Simulation summary

Crystal; Symmetry; Case; Functional; Remark; Result
Si-Si bond oxidation of Si(OH)₃-Si(GeH₃)₃ (SiGe cluster model) by peracetic acid in aqueous solution; -; 3 further explicit waters, etchant at 1 mol/L, multistep oxidation; r2SCAN-D4/SMD//B3LYP-D4; this method missed its lab check; "Gibbs energy of the reactant complex relative to the separated reactants (25 °C) 8.7 kJ/mol; Gibbs energy of the first transition state relative to the separated reactants (Si-O forms and H transfer, 25 °C) 62.0 kJ/mol; Gibbs energy of the first intermediate relative to the separated reactants (adduct, 25 °C) 43.5 kJ/mol; Gibbs energy of the second intermediate relative to the separated reactants (adduct, 25 °C) 35.5 kJ/mol; Gibbs energy of the third transition state relative to the separated reactants (Si-O forms, Si-Si breaks, O-O breaks and H transfer, 25 °C) 29.4 kJ/mol; Gibbs energy of the product complex relative to the separated reactants (25 °C) -494.5 kJ/mol"
amorphous In-Ga-O with In:Ga = 1:2; -; "Ga atom (bonded to 4 O; 3.52 Å from the defect) at an O vacancy (charge +2; the missing O was bonded to 2 Ga; nearest metals Ga at 2.2 Å, Ga at 2.7 Å, Ga at 2.9 Å, In at 3.4 Å and In at 3.5 Å)"; HSE06 on r2SCAN geometries; "such values missed their lab check; a learned potential made the glass"; quadrupole coupling C_Q of ⁷¹Ga -16.1 MHz
CoSi₂(111) (Si/Co/Si trilayer termination) + 16.4 Cl/nm² (adsorbed on the bare surface); -; 1.10 nm² cell; RPBE//r2SCAN+rVV10; "a rebuilt layer, which a real surface needn't reach; r2SCAN+rVV10's magnetism here may be an artefact"; "work function 5.61 eV; change in work function from the unmodified surface 0.56 eV"
a free-standing (011) film of 8 cation layers cut from polar orthorhombic (Pca21) Hf0.5Zr0.5O2; -; polar axis c, Hf and Zr in alternate planes, with 3 × (O added as a peroxide) on each face per 37 Å² cell; r2SCAN+rVV10; not checked against measurements; "mean bond length of peroxide O bound to 3 cations (at the polarization's negative face) 2.25 Å; mean Bader charge of peroxide O bound to 3 cations (at the polarization's negative face) -0.77 e"
AlN (0001) slab carrying 0.75 F per top Al plus 2.0 adsorbed HF per nm²; -; reaction HF(g) → HF(surface, split or whole), 1.00 nm² cell; rev-vdW-DF2//r2SCAN+rVV10; "not checked against measurements; a rebuilt layer, which a real surface needn't reach; the polar slab has an unscreened field"; "mean reaction energy (from zero up to this coverage) -1.85 eV; mean reaction energy (from 1.0 per nm² up to this coverage) -2.19 eV"
BAs (F-43m) with Te on 1.56% of the As sites (5.7×10²⁰ cm⁻³); -; periodic array of neutral dopants, at the undoped r2SCAN lattice, no spin-orbit coupling; TASK on r2SCAN geometries; not checked against measurements; "band velocity relative to the undoped band's (corrected for the array's band folding, at the Fermi surface) 0.99; spectral weight kept by the unfolded band (at the Fermi surface) 95 %; share of the band on Te (at the Fermi surface) 4.7 %; share of the band on the replaced atom before doping (at the Fermi surface) 0.9 %"
4H-SiC; -; scandium-aluminum pair (Sc_Si–Al_Si), 4H polytype, charge -1, spin 1/2, on the hexagonal site of Si and the quasi-cubic site of Si, about Cs symmetry, nucleus: Al with 4 C at 1.95 to 1.99 Å, part of the defect, 1.99 Å from the atom with the most spin; r2SCAN on HSE06 geometries; the isotropic part lacks core polarization; "isotropic ²⁷Al hyperfine coupling a -24.0 MHz; axial ²⁷Al hyperfine coupling b (A∥ = a + 2b) 1.85 MHz"
the reaction Ir(EtCp)(cod)* → Ir(EtCp)* + cod* on Ir(211) precovered with 7.7 NH per nm²; -; 1.82 nm² cell, cod: 1,5-cyclooctadiene; harmonic transition-state theory on rev-vdW-DF2; "this method missed its lab check on clean surfaces' barriers; the path may rise further; only an estimate, as no saddle converged; may be too fast, as any rise to the separated fragments isn't counted"; log10 of the reaction probability per collision from the gas (300 °C, if the layer doesn't block it) -16.6
amorphous Al₂O₃ with an areal fluorine density of 7.2 atoms/nm²; -; etch step *AlF + *O + HF(g) + HF(g) → *AlF-F + *O-H + HF(g) (HF splitting its H-F bond over AlF and O, with a second HF as the proton's relay), at a site with one Al that starts bonded to F at 1.78, O at 1.80, O at 1.88, O at 1.88 and O at 1.88 Å, 1.11 nm² cell; r2SCAN+rVV10; "one patch of a glass that a learned potential made; one site of one small amorphous model; the surface is metastable, as it has a lower form"; "length of the new Al-F bond in the product 1.66 Å; length of the new O-H bond in the product 0.97 Å"
amorphous InGaZnO4 with 6.9 OH per nm²; -; band of the O-H stretch of weakly hydrogen-bonded OH bonded to two Zn (one mode per cell) at the reacting site after the step O-AlCl2* + H2O → O-AlCl(OH)* + HCl (earlier: AlCl3 monomer binds at O-H and loses Cl as HCl), 1.2 nm² cell; PBEsol; "not checked against measurements; one small patch, and a learned potential made the glass; the product may have lower forms; rough, from few k-points"; infrared intensity (per cell, summed over both in-plane directions) 370 km/mol
ZrO₂ in the tetragonal P42/nmc structure with La replacing 3.12% of the cations and H replacing 1.56% of the anions; -; stress-free, one quasi-random Zr31LaO63H cell; HSE06 on r2SCAN+rVV10 geometries; the same calculation in r2SCAN+rVV10 missed its lab check; energy relative to the polar Pca21 phase 35.6 meV per formula unit
F-terminated Si₀.₅Ge₀.₅(100)-(2×1) surface with one F per dimer atom; -; "etch step F2(g) → F (on a further Ge) + F (on a further Si), with the surface's Ge-Si parted (the first reaction of F2 near the Si-Ge back bond of (*Ge)SiF3; once the site has reacted with 2 F2), near the site: one Ge atom starts bonded to Si at 2.36, Ge at 2.43, Ge at 2.44, Ge at 2.45 Å, 1.22 nm² cell"; r2SCAN+rVV10; "one random arrangement of the alloy; the saddle may be that of another motion"; "zero-point correction to the activation barrier (from the adsorbed state) -0.01 eV; zero-point correction to the transition-state energy (relative to the separated reactants) 0.01 eV"
saddle point for the gas-phase WBr₅ + CH₃CH₂OH → W(CH₃CH₂O)Br₄ + HBr protonolysis reaction; -; doublet path; ωB97X-D3(BJ); -; "W-Br distance (breaking bond) 2.76 Å; W-Br Mayer bond order (breaking bond) 0.50; H-O distance (breaking bond) 1.39 Å; H-O Mayer bond order (breaking bond) 0.23; W-O distance (forming bond) 1.94 Å; W-O Mayer bond order (forming bond) 0.88"
amorphous LaAlO₃ network; -; reaction Al-O + CH3OH → Al-OCH3 + H-O of one molecule with one Al-O bond, at one 1.72 Å bond picked for a low transition state, with the attacked Al bonded to 4 O, and the leaving O to 1 Al and 2 La at angles of 103° and 143° to the bond; r2SCAN on r2SCAN+rVV10 geometries; "barely checked against measurements; a learned potential made the glass; other bonds change too; probably about 0.2 eV too low, to judge by coupled cluster on molecules; the search is unsure in glasses with a metal; the attacked bond doesn't fully break; a higher saddle may lie on the way"; transition-state energy (relative to the free gas and the empty glass) 1.16 eV
cubic TaC; No. 225; cadmium diffusion via vacancies, on C's site, paired with a vacancy of C; optB86b-vdW on r2SCAN geometries; not checked against measurements; solute-vacancy binding energy (positive if they attract) 0.11 eV
bare cubic TaN(100), distorted; -; Hf atom (bonded to 4 N, and to N of the surface) of intact adsorbed Hf(NEtMe)4, coverage 0.65 per nm²; PBEsol ΔSCF on r2SCAN+rVV10 geometries; "its lab check passed, but had no case like this; the thin slab distorts; the surface is metastable, as it has a lower form; the slab is probably too thin, so it may be 0.4 eV off; its calibration, in a metal, may not carry over; less sure for a transition metal in a compound"; core-level Hf 4f7/2 binding energy (from the Fermi level, calibrated to one measured line) 15.60 eV
ferroelectric LiNbO3; R3c; Mn on Li's site; r2SCAN with HSE06 band edges; "less sure for a partly filled d or f shell; the carriers may be the host's own; a charge may not be stable; the host's gap is unsure; this method missed its lab check"; "transition level above valence band (+5/+4) 0.66 eV; transition level below conduction band (+5/+4) 4.37 eV; transition level above valence band (+4/+3) 0.66 eV; transition level below conduction band (+4/+3) 4.37 eV"
alpha-quartz GeO2; P3121; F on O's site next to F on O's site, charge -1, spin 1/2, about C1 symmetry, nucleus: F with 1 Ge at 1.73 Å, part of the defect, 2.58 Å from the atom with the most spin; r2SCAN on HSE06 geometries; this charge is never the stable one; net spin on the atom (in its Voronoi cell) 0.042 electrons
the reaction cyclo[C(CH3)N(CH3)SiHN(CH3)]* → cyclo[C(CH3)N(CH3)SiN(CH3)]* + H* on Ni(111); -; -; optB88-vdW//rev-vdW-DF2; not checked against measurements; reaction energy (each species adsorbed separately) -0.45 eV
amorphous In-Ga oxide (In:Ga = 1:5); -; Ga atom (bonded to 5 O at 1.87 to 2.04 Å), defect-free, quenched sample 8; r2SCAN with semicore states; "such values missed their lab check; a learned potential made the glass"; quadrupole coupling C_Q of ⁷¹Ga 9.9 MHz
amorphous In-Ga-Zn oxide (In:Ga:Zn = 5:1:6); -; O atom (neighbours Zn at 2.00 Å (which has 4 O), Zn at 2.02 Å (4 O), In at 2.20 Å (6 O), In at 2.50 Å (5 O)), defect-free, quenched sample 6, 1 eV broadening, energy scale calibrated to ZnO's measured peak; r2SCAN with a full core hole; "not checked against measurements; a learned potential made the glass"; "peak cross-section of the O K-edge absorption (1st of 3 peaks) 1.08 Mb; peak cross-section of the O K-edge absorption (2nd of 3 peaks) 0.64 Mb; peak cross-section of the O K-edge absorption (3rd of 3 peaks) 0.43 Mb"
(1̄11)-oriented monoclinic HfO₂ after surface hydroxylation (2.3 × 10¹⁴ terminal and 2.3 × 10¹⁴ bridging OH groups/cm²); -; "C atom (in C12H14Hf; bonded to 3 H and C; 2.4 Å above the adsorbate-free surface's top heavy atom) of the adsorbed product of the step O-H* + O-Hf(MeCp)2(OMe)* → (O)2Hf(MeCp)2* + MeOH (earlier: Hf(MeCp)2Me(OMe) binds at O-H and loses Me as CH4), coverage 0.76 per nm²"; HSE06 ΔSCF on r2SCAN+rVV10 geometries; "not checked against measurements; the product may have lower forms"; core-level C 1s binding-energy shift (relative to C bonded to 3 H and C in gaseous Hf(MeCp)2Me(OMe)) -0.30 eV
AlF₂I(ads) → AlFI(ads) + F(ads) on Al-terminated Ni₂Al₃(101̄1); -; -; optB88-vdW//rev-vdW-DF2; this method puts whole depositions too far uphill; reaction energy (each species adsorbed separately) 0.32 eV
elementary step CHCCHCHCHCCH* + O* → CHCCHCHCHCC* + OH* on Rh(100); -; -; harmonic transition-state theory on r2SCAN+rVV10//rev-vdW-DF2; the same calculation in rev-vdW-DF2 missed its lab check on barriers; "log10 of the forward rate constant in s⁻¹ (200 °C, per site at unit coverages) -1.3; log10 of the forward rate constant in s⁻¹ (300 °C, per site at unit coverages) 1.1; log10 of the forward rate constant in s⁻¹ (400 °C, per site at unit coverages) 2.9; log10 of the backward rate constant in s⁻¹ (300 °C, per site at unit coverages) 2.6"
the gas-phase abstraction InCl3 + GeH3 → InCl2 + GeH3Cl; -; -; ωB97M-V//ωB97X-D3(BJ); this method missed its lab check on activation energies; activation enthalpy at 298 K (from separated reactants, doublet path) -4.1 kJ/mol
freestanding 1L h-BN; -; one impact of a neutral 5 eV Cl atom, incident along the normal, aimed at a point 0.1 Å from the highest B atom, on a line that passes 0.10 Å from B at the top and 1.38 Å from N at the top, slab at 0 K, at the moment of the greatest force on the projectile; RPBE on r2SCAN geometries; "not checked against measurements; one trajectory, not a mean"; potential energy (relative to the slab at rest and the projectile far away) 3.31 eV
polar Pca2₁ phase of ZrO₂ with 6.25 cat.% Ga and compensating vacancies on 1.56% of O sites; -; (001) film at -2% biaxial strain, one quasi-random Zr30Ga2O63 cell, uniform polarization reversal through the tetragonal structure; LDA; "the same calculation in r2SCAN+rVV10 missed its lab check; real films switch at far lower fields"; "intrinsic coercive field from the path's steepest slope (forward) 13.9 MV/cm; intrinsic coercive field from the path's steepest slope (backward) 10.1 MV/cm"
reaction PtO(MeCp)* → PtO* + (MeCp)* on Pt(111); -; -; harmonic transition-state theory on rev-vdW-DF2; "this method missed its lab check on barriers; an adsorbate's ring lies on the surface, and has nearly left its metal; the barrier may be far too high, as the path may not begin at the reactant's lowest pose"; "log10 of the forward rate constant in s⁻¹ (200 °C) 6.4; log10 of the forward rate constant in s⁻¹ (300 °C) 7.7; log10 of the forward rate constant in s⁻¹ (400 °C) 8.6"
Zn₂SnO₄ (P₄₁₂₂) doped to 1.5×10²¹ cm⁻³ with Al on the Zn sublattice (6.25% of sites); -; periodic array of neutral dopants, site beside 6 O, at the undoped r2SCAN lattice, site symmetry 2, no spin-orbit coupling; HSE06 on r2SCAN geometries; this method missed its lab check; calculated change in the band gap on doping (between the host-like band edges) -0.172 eV
amorphous In-Zn oxide (In:Zn = 1:1); -; Zn atom (bonded to 4 O at 1.96 to 2.08 Å), defect-free, quenched sample 5; r2SCAN with semicore states; "such values missed their lab check; a learned potential made the glass"; quadrupole coupling C_Q of ⁶⁷Zn -15.5 MHz
AlH(CH₃)₂* on Al/Rh-terminated RhAl(110) precovered with 15.8 Al*/nm²; -; 1.01 nm² cell; RPBE//rev-vdW-DF2; "the same calculation in rev-vdW-DF2 missed its lab check on clean surfaces; a bond is so stretched that an adsorbate may be little more than its pieces; the clean surface was searched harder than the layer"; change in adsorption energy from the clean surface (positive if weaker) 0.86 eV
isolated TiO₂(110) slab of 12 cation layers cleaved from bulk anatase (I41/amd); -; with 3 H2O taken up on each face per 25 Å² cell; r2SCAN+rVV10; "not checked against measurements; some molecules are loosely bound and turn easily; sensitive to the arrangement of H"; "spacing between cation layers 7 and 8 (counted from the face with the higher vacuum level) 1.323 Å; spacing between cation layers 8 and 9 (counted from the face with the higher vacuum level) 1.350 Å; spacing between cation layers 9 and 10 (counted from the face with the higher vacuum level) 1.312 Å; spacing between cation layers 10 and 11 (counted from the face with the higher vacuum level) 1.374 Å; spacing between cation layers 11 and 12 (counted from the face with the higher vacuum level) 1.276 Å"